trigonal Ba₃In₂TeO₉ (P-3m1, #164) was studied in r2SCAN, where its electron band mass equals 0.22 m_e.
Within r²SCAN+rVV10, triclinic C₁₈H₁₇BrO₂S (P-1, #2) is found to have an electron band mass of 12.00 m_e.
Rb2Cr2O7 (P21/c) was studied in r2SCAN, where its electron band mass equals 36.00 m_e.
Within r²SCAN+rVV10, orthorhombic K₄BiH (Cmcm, #63) is found to have an electron band mass of 0.46 m_e.
cubic Ba₂YAuO₆ (Fm-3m, #225) was studied in r2SCAN, where its electron band mass equals 0.56 m_e.
Within r2SCAN, monoclinic ytterbium niobate (C2/c, #15) is found to have an electron band mass of 39.00 m_e.
Within r²SCAN+U+rVV10, cubic Cs₂MnSnBr₆ (Fm-3m, #225) is found to have an electron band mass of 0.38 m_e.
Within r2SCAN, monoclinic rubidium lithium sulfate (P2₁/c, #14) is found to have an electron band mass of 0.58 m_e.
Within r2SCAN, trigonal CsGaCr₂O₈ (P-3m1, #164) is found to have an electron band mass of 6.20 m_e.
orthorhombic AgSbOS (Pbcm, #57) was studied in r2SCAN, where its electron band mass equals 0.65 m_e.
Within r2SCAN, Zr3WN6 (Cmc21) is found to have an electron band mass of 1.10 m_e.
BiTaO4 (Pnna) was studied in r2SCAN, where its electron band mass equals 1.10 m_e.